DFT results

At the WC level, orthorhombic CdZnO2 in Pmc21, orthorhombic shows a bulk modulus B of 136 GPa.

At the WC level, V in Im-3m shows a bulk modulus B of 198 GPa. In the lab, V (Im-3m) shows a bulk modulus of 161.9 GPa (isothermal).

According to MACE-MPA-0 (machine-learned potential), orthorhombic BC2P in P2221, orthorhombic has a bulk modulus B of 164 GPa.

According to PET-OMAD-S (machine-learned potential), hexagonal ScMgGe in P63/mmc, hexagonal has a bulk modulus B of 72 GPa.

According to MACE-MPA-0 (machine-learned potential), rhombohedral NaBiO2 in R-3m, rhombohedral has a bulk modulus B of 61 GPa.

At the DFT (PBEsol) level, trigonal Zn3SeTe2 in P-3m1, trigonal shows a bulk modulus B of 70 GPa.

According to MACE-MPA-0 (machine-learned potential), monoclinic CoNiSnS4 in Cm, monoclinic has a bulk modulus B of 65 GPa.

At the DFT (PBEsol) level, RbLaOSe in Pmm2 shows a bulk modulus B of 28 GPa.